First-principles data

crystal  symmetry  method  unit-cell parameter a [Å]  length of lattice vector c [Å]
InAu2Mg7  I4/mmm  r²SCAN  4.564  20.86